First-principles data

r²SCAN gives Rb2NiBr5 (I4mm) a mean atomic volume of 34.4 Å^3/atom.

MACE-MPA-0 (machine-learned potential) predicts that Pb6CdSTe6 (R3m) (biaxially strained by -1.5% in the (0001) plane) has a mean atomic volume of 32.7 Å^3/atom.

GGA-PBEsol predicts that La2Au2S5O (P1) has a mean atomic volume of 21.9 Å^3/atom.

r2SCAN+SOC gives Ca2PdGe (Amm2) a mean atomic volume of 25.1 Å^3/atom.